Task: estimate the GGA-PBEsol result for the (110) surface of Zr2Ni2In (Cmmm) (11.3 Å film).
Answer: density of states within about 0.2 eV of the Fermi energy 0.838 states/eV per atom

Q: What does r²SCAN give for the (010) facet of orthorhombic Hf3Pt2PdZnIn2 (Amm2, No. 38) (film thickness 6.4 Å)?
A: The density of states within about 0.2 eV of the Fermi energy is 0.996 states/eV per atom.

Task: estimate the LDA result for the (110) surface of NiAg8 (I4/mmm) (6.0 Å film).
Answer: density of states within about 0.2 eV of the Fermi energy 0.399 states/eV per atom

Q: What does HSE give for the (110) facet of tetragonal Ca4YIn5 (P4/mmm, No. 123) (film thickness 8.0 Å) (remark: doubtful)?
A: The density of states within about 0.2 eV of the Fermi energy is 0.616 states/eV per atom.